DFT results

Q: What does HSE06 hybrid DFT give for the H–Mg complex (H_i–Mg_Si) in α-quartz silica (P3221) (charge 0, spin 1/2, about C1 symmetry, nucleus: O with 1 Si at 1.61 Å and 1 Mg at 1.89 Å, with the most spin)?
A: The smallest-magnitude principal value of the ¹⁷O hyperfine tensor is 44.6 MHz, the ¹⁷O A-tensor eigenvalue of intermediate magnitude is 46.0 MHz, the ¹⁷O A-tensor eigenvalue of largest magnitude is -183 MHz and the core contribution to the ¹⁷O Fermi contact term is 63.8 MHz.

Task: estimate the HSE06 hybrid DFT result for the vacancy–Si complex (Va_O–Si_Hf) in monoclinic hafnium oxide (charge -1, spin 1/2, on the O site with 3 Hf at a mean 2.08 Å, about C1 symmetry, nucleus: O with 3 Hf at 2.06 to 2.11 Å, 2.83 Å from the atom with the most spin).
Answer: smallest-magnitude principal value of the ¹⁷O hyperfine tensor -33.0 MHz, ¹⁷O A-tensor eigenvalue of intermediate magnitude -33.1 MHz, ¹⁷O A-tensor eigenvalue of largest magnitude -44.9 MHz and core contribution to the ¹⁷O Fermi contact term 2.52 MHz

Q: What does HSE06 hybrid DFT give for the vacancy–vacancy complex (Va_O–Va_O) in alpha-alumina (R-3c) (charge +1, spin 1/2, about Ci symmetry, nucleus: O with 4 Al at 1.87 to 1.96 Å, 3.22 Å from the atom with the most spin, mean of 2 alike)?
A: The smallest-magnitude principal value of the ¹⁷O hyperfine tensor is -11.8 MHz, the ¹⁷O A-tensor eigenvalue of intermediate magnitude is -11.8 MHz, the ¹⁷O A-tensor eigenvalue of largest magnitude is -20.5 MHz and the core contribution to the ¹⁷O Fermi contact term is 2.04 MHz.